Simulation summary

Q: What does rev-vdW-DF2 give for NHNH on the mixed nitrogen/titanium-terminated TiN (100) surface (remark: this method missed its lab check on binding energies)?
A: The ΔG of adsorption at 200 °C and a pressure of 10 Pa, harmonic adsorbate model is -0.76 eV, the ΔG of adsorption at 300 °C and a pressure of 10 Pa, harmonic adsorbate model is -0.50 eV and the ΔG of adsorption at 400 °C and a pressure of 10 Pa, harmonic adsorbate model is -0.25 eV.

Task: estimate the rev-vdW-DF2 result for Mo(321) with adsorbed Si<sub>2</sub>H<sub>6</sub> (remark: this method missed its lab check on binding energies; some starts fell apart, so it may be short-lived).
Answer: ΔG of adsorption at 200 °C and a pressure of 10 Pa, harmonic adsorbate model -1.59 eV, ΔG of adsorption at 300 °C and a pressure of 10 Pa, harmonic adsorbate model -1.34 eV and ΔG of adsorption at 400 °C and a pressure of 10 Pa, harmonic adsorbate model -1.08 eV

Task: estimate the rev-vdW-DF2 result for Ru(EtCp)(dmpd) adsorbed on Ru(10-11) (dmpd: 2,4-dimethylpentadienyl) (remark: this method missed its lab check on binding energies).
Answer: ΔG of adsorption at 200 °C and a pressure of 10 Pa, harmonic adsorbate model -0.50 eV, ΔG of adsorption at 300 °C and a pressure of 10 Pa, harmonic adsorbate model -0.21 eV and ΔG of adsorption at 400 °C and a pressure of 10 Pa, harmonic adsorbate model 0.07 eV

Q: What does rev-vdW-DF2 give for the ScI<sub>3</sub>–ScSi(010) adsorption system (scandium/silicon surface termination, Miller indices in the c < a < b setting) (remark: this method missed its lab check on binding energies)?
A: The ΔG of adsorption at 200 °C and a pressure of 10 Pa, harmonic adsorbate model is -2.80 eV, the ΔG of adsorption at 300 °C and a pressure of 10 Pa, harmonic adsorbate model is -2.52 eV and the ΔG of adsorption at 400 °C and a pressure of 10 Pa, harmonic adsorbate model is -2.24 eV.

Q: What does r²SCAN+rVV10//rev-vdW-DF2 give for C<sub>6</sub>H<sub>6</sub> surface species on an MoSi<sub>2</sub>(112) slab (tetragonal, Si-terminated) (remark: the same calculation in rev-vdW-DF2 missed its lab check on binding energies)?
A: The ΔG of adsorption at 200 °C and a pressure of 10 Pa, harmonic adsorbate model is 0.34 eV, the ΔG of adsorption at 300 °C and a pressure of 10 Pa, harmonic adsorbate model is 0.60 eV and the ΔG of adsorption at 400 °C and a pressure of 10 Pa, harmonic adsorbate model is 0.86 eV.

Q: What does optB88-vdW//rev-vdW-DF2 give for cyclo-CH(SiCl<sub>3</sub>)CHCHCHCH adsorbed on the Co/Si-terminated CoSi(100) surface (remark: the same calculation in rev-vdW-DF2 missed its lab check on binding energies)?
A: The ΔG of adsorption at 200 °C and a pressure of 10 Pa, harmonic adsorbate model is -0.14 eV, the ΔG of adsorption at 300 °C and a pressure of 10 Pa, harmonic adsorbate model is 0.16 eV and the ΔG of adsorption at 400 °C and a pressure of 10 Pa, harmonic adsorbate model is 0.45 eV.

Q: What does RPBE//rev-vdW-DF2 give for O2 adsorbed on Si-terminated NiSi2(111) (remark: the same calculation in rev-vdW-DF2 missed its lab check on binding energies; some starts fell apart, so it may be short-lived)?
A: The ΔG of adsorption at 200 °C and a pressure of 10 Pa, harmonic adsorbate model is -0.26 eV, the ΔG of adsorption at 300 °C and a pressure of 10 Pa, harmonic adsorbate model is -0.04 eV and the ΔG of adsorption at 400 °C and a pressure of 10 Pa, harmonic adsorbate model is 0.18 eV.

Task: estimate the RPBE//rev-vdW-DF2 result for the AlCl3/W(110) adsorption system (remark: the same calculation in rev-vdW-DF2 missed its lab check on binding energies; some starts fell apart, so it may be short-lived).
Answer: ΔG of adsorption at 200 °C and a pressure of 10 Pa, harmonic adsorbate model -0.19 eV, ΔG of adsorption at 300 °C and a pressure of 10 Pa, harmonic adsorbate model 0.06 eV and ΔG of adsorption at 400 °C and a pressure of 10 Pa, harmonic adsorbate model 0.30 eV